Calculated properties

Compound; Space group; Method; Result
Zn5S3Te2; #44; Stillinger-Weber (force field); "G_Hill 34.79 GPa; E_Hill 92.90 GPa; VRH Poisson's ratio 0.335; longitudinal wave speed c_L in a polycrystal 5.393 km s⁻¹; v_t (polycrystal) 2.685 km s⁻¹; Debye temperature from elastic constants 313.9 K"
Ti3NbNi2; #42; PET-OMat-S (machine-learned potential); "G_Hill 34.31 GPa; E_Hill 95.28 GPa; VRH Poisson's ratio 0.389; longitudinal wave speed c_L in a polycrystal 5.367 km s⁻¹; v_t (polycrystal) 2.291 km s⁻¹; Debye temperature from elastic constants 312.7 K"
Co4Ni2Al3In3; #139; PET-OMat-S (machine-learned potential); "G_Hill 34.93 GPa; E_Hill 96.83 GPa; ω_max(Γ) of the simulation cell 274.9 1/cm; alloy formation enthalpy from the P4/mmm parent compounds Co2NiAl3 and Co2NiIn3 84.34 meV per atom; VRH Poisson's ratio 0.386; longitudinal wave speed c_L in a polycrystal 4.879 km s⁻¹"
CaYRh4; F-43m; PET-OMAD-S (machine-learned potential); "G_Hill 64.42 GPa; E_Hill 169.3 GPa; C11 219.2 GPa; C12 117.5 GPa; C44 75.48 GPa; ω_max(Γ) of the simulation cell 270.3 1/cm"
CdIn2GeSb2As2; #42; r²SCAN; "G_Hill 24.97 GPa; E_Hill 64.38 GPa; ω_max(Γ) of the simulation cell 230.9 1/cm; alloy formation enthalpy from the I-42m parent compounds CdIn2GeAs4 and CdIn2GeSb4 24.68 meV per atom; VRH Poisson's ratio 0.289; longitudinal wave speed c_L in a polycrystal 3.884 km s⁻¹"
Ga2AlAs3; #36; PET-OMat-S (machine-learned potential); "G_Hill 39.02 GPa; E_Hill 96.69 GPa; VRH Poisson's ratio 0.239; empirically estimated Vickers hardness 5.892 GPa; longitudinal wave speed c_L in a polycrystal 4.992 km s⁻¹; v_t (polycrystal) 2.924 km s⁻¹"
Bi2Sb4O8S; P-1; SevenNet-0 (machine-learned potential); "G_Hill 11.89 GPa; E_Hill 28.87 GPa; ω_max(Γ) of the simulation cell 663.4 1/cm; VRH Poisson's ratio 0.214; longitudinal wave speed c_L in a polycrystal 2.368 km s⁻¹; v_t (polycrystal) 1.429 km s⁻¹"
HfTiNi3W; #160; PET-OMat-S (machine-learned potential); "G_Hill 60.17 GPa; E_Hill 161.2 GPa; ω_max(Γ) of the simulation cell 325.7 1/cm; alloy formation enthalpy from the F-43m parent compounds HfTiNi4 and HfTiW4 114.4 meV per atom; VRH Poisson's ratio 0.340; longitudinal wave speed c_L in a polycrystal 4.697 km s⁻¹"
AgInSSe; #9; PBEsol; "G_Hill 15.25 GPa; E_Hill 41.95 GPa; VRH Poisson's ratio 0.376; longitudinal wave speed c_L in a polycrystal 3.751 km s⁻¹; v_t (polycrystal) 1.674 km s⁻¹; Debye temperature from elastic constants 191.1 K"
BaLa2ZrO6; #146; SevenNet-l3i5 (machine-learned potential); "G_Hill 36.92 GPa; E_Hill 98.70 GPa; C11 187.4 GPa; C12 105.9 GPa; C13 61.73 GPa; C33 118.4 GPa"
Zn5SSe3Te; #44; Stillinger-Weber (force field); "G_Hill 31.52 GPa; E_Hill 83.23 GPa; VRH Poisson's ratio 0.320; longitudinal wave speed c_L in a polycrystal 4.822 km s⁻¹; v_t (polycrystal) 2.481 km s⁻¹; Debye temperature from elastic constants 288.9 K"
CaMg2PAs; #156; PET-MAD-S 1.6 (machine-learned potential); "G_Hill 42.94 GPa; E_Hill 101.6 GPa; C11 116.2 GPa; C12 31.19 GPa; C13 24.20 GPa; C33 93.69 GPa"